Calculated properties

* V2N in P-31m, Ag_{V}, chemical-potential range limited by precipitation of the pure elements or by vacancies forming spontaneously, without other compounds as competing phases: optB86b-vdW on r2SCAN geometries (remark: not checked against measurements) solution energy of Ag under V-rich conditions, relative to bulk Ag 4.24 eV, solution energy of Ag under N-rich conditions, relative to bulk Ag 2.59 eV
* chemisorbed atomic H layer on the Cu(100) surface, 10.2 H/nm²: RPBE on rescaled rev-vdW-DF2 geometries (remark: the same calculation in rev-vdW-DF2 missed its lab check on pure metals; metastable, as a structure with another adatom moved lies lower) mean adsorption energy per H atom relative to gaseous ½ H2, negative if exothermic 0.08 eV
* Al2Cu in I4/mcm, randomly placed Ag atoms on Al sites, c = 11.9/100 per lattice site, or 18% relative to Al sites only: DFT (PBEsol) closest Ag···Ag contact 2.74 Å, shortest Ag–Cu distance 2.58 Å, shortest Ag–Al distance 2.61 Å, closest Cu···Cu contact 2.34 Å, shortest Cu–Al distance 2.46 Å, closest Al···Al contact 2.67 Å
* α-cristobalite SiO2(101) with 4.9 single silanols per nm², O atom (in C5H12CuNO; bonded to C and Cu; accepting an H bond from O) of the adsorbed product of the step O-H* + Cu(dmap)2 → O-Cu(dmap)* + Hdmap (dmap = 1-dimethylamino-2-propoxo), coverage 0.61 per nm²: HSE06 ΔSCF on r2SCAN+rVV10 geometries (remark: its lab check passed, but had no case like this; the product may have lower forms) O 1s BE (vs. E_vac of the adsorbate-free surface, one-point calibration to experiment) 537.02 eV, O 1s CLS relative to the substrate component -0.94 eV
* cyclo-CH2CH2CH2CH2CH2CH2CH2CH_ads at the Pt(111) surface: rev-vdW-DF2 minimum adsorbate–surface C–Pt distance 2.12 Å, longest carbon-carbon bond length in the adsorbate 1.55 Å
* amorphous In-Zn oxide (In:Zn = 1:5), O atom (bonded to 4 Zn; 2.92 Å from the defect) at an O vacancy holding one H (charge -1; as H on metal; the missing O was bonded to 1 In and 3 Zn; nearest metals Zn at 1.9 Å, Zn at 2.0 Å, Zn at 2.1 Å, In at 2.6 Å and Zn at 3.1 Å): LAK on r2SCAN geometries (remark: such values missed their lab check; a learned potential made the glass; metals trap two of the electrons, and in HSE06 such forms are almost never as stable as charge +1) ¹⁷O quadrupolar coupling constant C_Q 0.51 MHz
* CdF2(111), top Cd atom (originally bonded to 7 F) carrying 1 CO, 1.50 nm² cell: r2SCAN+rVV10 atomic charge of Cd from Bader analysis 1.50 e, total ligand charge by Bader partitioning 0.07 e, Δz of the Cd atom (positive outward) 0.04 Å, minimum bond length of the Cd atom to the surface 2.29 Å, residual coordination number of the Cd atom to the surface 7
* hydroxyl-covered monoclinic HfO2(001) with a bridging OH density of 7.6 × 10¹⁴ cm⁻², O atom (in C9H21O3Ti; bonded to C and Ti; one of 2 alike) of the adsorbed product of the step O-H* + Ti(OiPr)4 → O-Ti(OiPr)3* + iPrOH, 0.95 nm⁻² coverage: r2SCAN+rVV10 (remark: the product may have lower forms) bond distance R(O–C) 1.41 Å, bond distance R(O–Ti) 1.82 Å, height relative to the topmost heavy atom of the surface before adsorption 1.7 Å